Computed values

With r2SCAN with HSE06 band edges, we obtain for a Ni interstitial defect in luzonite Ga0.75Al0.25As in P-43m (an ordered alloy, in the growth that favours it most, with chemical potentials relative to the elements of -0.35 eV for Ni) (remark: a lower state may be missing; not checked against measurements) a formation energy (charge +2, Fermi level at VBM) of 2.05 eV, a formation energy (charge +1, Fermi level at VBM) of 1.53 eV, a formation energy (charge 0, Fermi level at VBM) of 1.90 eV and a formation energy with the Fermi level at midgap of 1.90 eV.

Calculations on gaseous Ge(dmae)2 (name: bis(2-dimethylaminoethoxo)germanium) with r2SCAN-D4//ωB97X-D3(BJ) (remark: not checked against measurements; the ion is at best metastable) yield an adiabatic electron affinity (rearranged anion) of -0.47 eV and a VDE of the rearranged anion of 0.86 eV.

Calculations on a Ga atom (bonded to 4 O; 3.36 Å from the defect) at interstitial H (charge -1; as H on metal; nearest metals Ga at 1.5 Å, Ga at 2.5 Å, Ga at 3.0 Å, Ga at 3.1 Å and Ga at 3.3 Å) in indium gallium oxide (amorphous, 1 In per 2 Ga) with HSE06 on r2SCAN geometries (remark: such values missed their lab check; a learned potential made the glass; usually not the lowest form at this charge; the sign means little, as η is near 1) yield a nuclear quadrupole coupling constant C_Q of ⁷¹Ga of -12.5 MHz.

With r2SCAN+rVV10, we obtain for the reaction Zn-O-H* + SiH3(NiPr2) → Zn-O-SiH3* + HNiPr2 (next cycle's ligand exchange; following O-H* + ZnMe2 → O-ZnMe* + CH4 and then O-ZnMe* + H2O → O-Zn(OH)* + CH4; the grafted Zn is bonded to one O and one OH of the surface) on α-cristobalite SiO2(101) at a hydroxyl coverage of 4.9 nm⁻² (one OH per silanol Si) (1.63 nm² cell) (remark: the reference surface relaxed to a lower form) a d(Si–O) of the new bond in the product of 1.69 Å.

With rev-vdW-DF2 on r2SCAN+rVV10 geometries, we obtain for the reaction Si-O + H2S → Si-SH + H-O of one molecule with one Si-O bond in amorphous SiOCN with 11 at.% H (Si40O40N18C10H14 model) (at one 1.63 Å bond picked for a low transition state, with the attacked Si bonded to 4 O, and the leaving O to 2 Si at an angle of 156° to the bond) (remark: barely checked against measurements; the glass is a bond-switching model; probably about 0.2 eV too low, to judge by coupled cluster on molecules) an E_TS (vs. free gas + empty glass) of 0.91 eV and a reaction barrier measured from the molecule's most stable state beside the bond of 1.47 eV.

Calculations on the reaction Ti(cyclo[CCHCHCHCH])* → Ti* + cyclo[CCHCHCHCH]* on Si/Ti-terminated C54-TiSi2(131) (axes a < b < c) with rev-vdW-DF2 (remark: this method missed its lab check; DFT didn't follow the whole path) yield an energy barrier for the surface reaction from the adsorbed initial state of 1.86 eV.

With PBE0-D3(BJ)/SMD//B3LYP-D4, we obtain for aqueous Si–C bond cleavage in the low-k SiCOH model cluster Si(OSiH3)2(OH)–CH3 by H2O with the assistance of ethylenediamine (3 further explicit waters, etchant at 1 mol/L, associative path) (remark: this method missed its lab check) a Gibbs free energy of the reactant complex relative to the separated reactants at 25 °C of 5.4 kJ mol⁻¹, a G_rel of the Si–O bond-forming, H-transfer transition state TS1 (25 °C, zero at separated reactants) of 57.8 kJ mol⁻¹, a Gibbs free energy of the intermediate (adduct) relative to the separated reactants at 25 °C of 47.2 kJ mol⁻¹, a ΔG(isolated reactants → transition state 2) for Si–C cleavage accompanied by H transfer at 25 °C of 151.4 kJ mol⁻¹ and a Gibbs free energy of the product complex relative to the separated reactants at 25 °C of -86.9 kJ mol⁻¹.

Calculations on interstitial C at the metastable form of the coincidence interface of Si-terminated NiSi2(111) with N-terminated TiN(111) (one solute atom per 0.88 nm², matched at 7:12 surface cells, rotated by 10.9°, TiN strained by -2.8% and -2.8%) with RPBE (remark: the same calculation in r2SCAN missed its lab check; an idealized interface, with no sites tried inside the TiN; the clean interface may be only metastable; the fracture surfaces are metastable; the conductor would break within itself first) yield a Rice-Wang change in cleavage work per impurity atom (negative when embrittling), impurity left on the NiSi2 side of the cleaved interface of 0.17 eV.

With r2SCAN+rVV10, we obtain for the etch step Br2(g) → Br (on a further H) + Br (on the site's own Ge and its neighbour Ge), with the surface's Ge-Ge (the named bond) and Ge-H parted, which frees HBr (the first reaction of Br2 near the Ge-Ge dimer bond of (*Ge)2(*GeH)GeBr) on H/Ge(100)-(2×1) with H-Ge-Ge-H dimers (1.28 nm² cell) (remark: its k-points omit Γ, so the gap may be too wide) an E_HOMO − E_vac of the slab before reaction of -5.21 eV and a slab conduction band minimum (CBM) including surface states, relative to vacuum, before reaction of -3.82 eV.

Calculations on Ga on Mg's site next to Ga on Mg's site in MgO in Fm-3m (charge -1, spin 1/2, about C2h symmetry, nucleus: O with 4 Mg at 1.90 to 2.12 Å and 1 Ga at 2.13 Å, 2.13 Å from the atom with the most spin, mean of 2 alike) with DFT-HSE06 (remark: this charge is never the stable one) yield an isotropic ¹⁷O hyperfine constant A_iso of 11.5 MHz, an electron–nuclear dipolar coupling constant T for ¹⁷O (A∥ = A_iso + 2T) of -9.67 MHz, an eQV_zz/h at the ¹⁷O nucleus of 2.88 MHz, a quadrupolar asymmetry parameter η_Q of 0.11, a local spin population from Voronoi analysis of 0.039 electrons and a PAW-sphere s spin population of the atom of -0.001 electrons.

Calculations on atomic I adsorbed on Rh(111) precovered with 1.9 (EtCp) per nm² (1.57 nm² cell) with r2SCAN+rVV10//rev-vdW-DF2 (remark: the same calculation in rev-vdW-DF2 missed its lab check on clean surfaces; the slab's lower magnetic state isn't used; the clean surface's cell may differ in width) yield a ΔE_ads relative to the clean surface (positive = weaker adsorption) of 0.13 eV.

With DFT-PBEsol, we obtain for Co in P63/mmc (in uniaxial strain normal to (10-10), lateral lattice held) (remark: past the first instability in PBEsol) a volume strain ε_V in tension at ε = 33% of 33.0 % and a volume strain ε_V in tension at ε = 36% of 36.0 %.

Calculations on an O atom (neighbours Ga at 1.93 Å (which has 4 O), Ga at 1.93 Å (4 O), Zn at 1.99 Å (4 O), Zn at 2.20 Å (4 O); 2.36 Å from the defect) at an O vacancy (charge +2; the missing O was bonded to 1 In, 2 Ga and 1 Zn; nearest metals In at 2.2 Å, Ga at 2.3 Å, Ga at 2.3 Å, Zn at 2.4 Å and Ga at 3.2 Å) in amorphous In-Ga-Zn oxide (In:Ga:Zn = 1:2:1) with r2SCAN with a full core hole (remark: such values missed their lab check; a learned potential made the glass; includes a lasting rearrangement of the glass) yield a ΔE_onset (O K-edge XAS, relative to the same atom without the defect) of 0.33 eV and a change in oxygen K-edge X-ray absorption centroid energy from that of the same atom without the defect of -0.46 eV.

Calculations on Sc at the Hf position next to Sc at the Hf position in monoclinic HfO2 in P21/c (charge -1, spin 1/2, about C1 symmetry, nucleus: Sc with 7 O at 2.06 to 2.26 Å, part of the defect, 2.14 Å from the atom with the most spin) with DFT-HSE06 (remark: this charge is never the stable one) yield a local spin population from Voronoi analysis of -0.011 electrons, a PAW-sphere s spin population of the atom of -0.001 electrons, an integrated p spin density inside the atomic PAW sphere of -0.002 electrons and a d-orbital spin population in the atom's PAW sphere of -0.012 electrons.

With DFT-r2SCAN, we obtain for antipolar orthorhombic (Pbca) ZrO2 with Nd on 6.25% of the cation sites and compensating vacancies on 1.56% of the O sites (clamped to the polar phase's (111) plane at +2% biaxial strain, in its own lowest orientation, one quasi-random Zr30Nd2O63 cell) (remark: not checked against measurements; 4f levels left out) a calculated band gap (counting any defect levels) of 4.18 eV.

Calculations on iodine transfer from adsorbed SiI2N(C(CH3)(NCH3))(CH3) to the Co/Si-terminated CoSi2(110) surface leaving adsorbed SiIN(C(CH3)(NCH3))(CH3) with harmonic transition-state theory on r2SCAN+rVV10//rev-vdW-DF2 (remark: the same calculation in rev-vdW-DF2 missed its lab check on barriers) yield a log10 of the forward rate constant in s⁻¹ at 200 °C of 10.9, a log10 of the forward rate constant in s⁻¹ at 300 °C of 11.1, a log10 of the forward rate constant in s⁻¹ at 400 °C of 11.3 and a log10 of the reverse reaction rate per site in s⁻¹ at unit coverages and 300 °C of 8.2.

Calculations on As1 B1 in F-43m (under a constant hydrostatic pressure of 8 GPa, in tension along [100], other stresses relaxed, stress and strain counted from the hydrostatic state) with DFT-PBEsol (remark: not checked against measurements) yield an ideal tensile strength σ_ideal at the first Cauchy stress maximum of 59.7 GPa and a critical engineering strain ε_c at peak tensile stress of 30 %.

With rev-vdW-DF2, we obtain for an ordered monolayer of the silanetriol C12H25F3O3Si (O-H* + R-Si(OH)3 → O-Si(OH)2R* + H2O, R = 12,12,12-trifluorododecyl) on (0001) surface of β-Si3N4 with OH and NH coverages of 6.0 and 6.0 nm⁻² (4 molecules per nm², 2 per cell) (remark: this kind of calculation missed its lab check; such tilts were far too large; the silanes aren't cross-linked) a mean θ_tilt (tail axis to surface normal) of 1.5 degrees.

With DFT-r2SCAN, we obtain for vacancy-assisted In migration in Si1 Ti1 in Pnma (on Si's site, paired with a vacancy of Si, axes b < c < a) (remark: not checked against measurements; activation energies built on it missed their lab check) an E_m along [100] of 3.36 eV, an upper bound on the migration barrier for three-dimensional diffusion of 3.66 eV and a peak energy of the highest impurity–vacancy exchange step, measured from the most strongly bound impurity–vacancy pair of 2.80 eV.

With r2SCAN + a Boltzmann size-effect model, we obtain for Al1 Lu1 Si1 in Cmcm ((001) top surface, current in that plane and perpendicular to [100], single crystal with fully diffuse surfaces) (remark: not checked against measurements; its bulk resistivity comes from a calculation that missed its lab check) an electrical resistivity at T = 295 K for a square cross-section interconnect line with 5 nm width of 98.6 μΩ-cm, an electrical resistivity at T = 295 K for a square cross-section interconnect line with 10 nm width of 61.5 μΩ-cm and an electrical resistivity at T = 295 K for a square cross-section interconnect line with 20 nm width of 42.8 μΩ-cm.

Calculations on the band of the Si-O stretch of O bonded to Mo and Si (one mode per cell) at the reacting site after the step MoO2Cl2 → MoO2Cl* + Cl* on Si(100)-p(2×2) (clean, buckled dimers) (1.2 nm² cell) with r2SCAN+rVV10 (remark: not checked against measurements; the product may have lower forms) yield an infrared band strength per cell for out-of-plane polarisation of 24 km/mol.

Calculations on gaseous CrO2(OEt)2 (name: diethoxodioxochromium) with PBE0-D3(BJ)//ωB97X-D3(BJ) (remark: not checked against measurements; the double hybrid and the other functionals disagree; the ion is at best metastable) yield an ionization energy (adiabatic) of 9.61 eV.

With r2SCAN ΔSCF, we obtain for an O atom (bonded to 1 Nb at 1.98 Å and 3 Ru at 2.14 to 2.20 Å; bonded to the added Nb; 1.5 Å outside the electrode's outer plane) at Nb on Si's site (2.5 Å into the amorphous SiO2 from the electrode's outer plane) in a stack of amorphous SiO2 capacitor with Ru(0001) electrodes and 1.1 excess O atoms per nm² (remark: atoms' shifts narrowly missed their lab check; one small model of the interface; the shift's zero is unsure by a few tenths of an eV) an O 1s CLS vs. the mean BE 3–5.5 Å from the metal in defect-free a-SiO2 of -1.84 eV.

With binary-encounter-Bethe (BEB) theory on Hartree-Fock orbitals with an ωB97M-V threshold, we obtain for gaseous GeMe3(dmp) (name: (3-dimethylaminopropyl)trimethylgermane) (remark: this method missed its lab check) a maximum total electron ionization cross section σ_max of 27.8 Å².